HSE06@PBE gives MgSn3O4 [Pm] (at 2 GPa) a theoretical direct band gap of 1.617 eV.

DFT-PBEsol predicts that cubic AlFe2Mo [Fm-3m] (remark: not the ground state) has an average DOS within approximately ±0.2 eV of the Fermi level of 0.888 states/eV per atom, an average vF of 1.871 10⁵ m/s, a DOS spin polarization near EF of 81.57 % and a maximum site-projected spin moment of 0.441 Bohr magnetons.

DFT-PBEsol gives tetragonal AlLaPbO4 [I4mm] (remark: without LO-TO splitting) a maximum zone-center phonon frequency (no LO-TO splitting) of 643 cm-1.

PET-OMat-S+D3(BJ) (machine-learned potential) gives tetragonal CuKH3 [I4/mcm] ([110] axis strained uniaxially by +1.2%) (remark: doubtful: the cells may differ in a second way, such as a distortion that only some of them made, so their differences needn't come from the stated change; without LO-TO splitting) a maximum zone-center phonon frequency (no LO-TO splitting) of 1533 cm-1.

MACE-MPA-0 (machine-learned potential) gives trigonal Zn2CdMgS4 [P3m1] (biaxial ε∥ = +1%, (0001) plane) a V/N of 23 Å3/atom.

DFT (r2SCAN) gives zinc-blende FeN [F-43m] (remark: doubtful) an average DOS within approximately ±0.4 eV of the Fermi level of 0.568 states/eV per atom.

LAK gives rhombohedral CdPb3Se4 [R-3m] a theoretical direct band gap of 1.196 eV.

PBE+D3(BJ) gives cubic Ga3Sr [Pm-3m] an incompressibility of 40 GPa.

DFT-PBEsol predicts that hexagonal Y2AuAgO4 [P-6m2] (remark: doubtful) has a hole eff. mass (directional harmonic avg.) of 0.708 m0.

DFT-PBE predicts that a two-dimensional structure of InYTe2Cl2 (strained +1.2% along both in-plane axes) has a CBM effective mass of 0.81 m0.

DFT-PBE gives colquiriite LiCAF (+2% (0001) biaxial strain, out-of-plane dimension fixed) a CBM effective mass of 0.58 m0.

PET-OMAD-S (machine-learned potential) predicts that trigonal Al3P2As [P3m1] has a formation enthalpy of -0.5 eV atom⁻¹.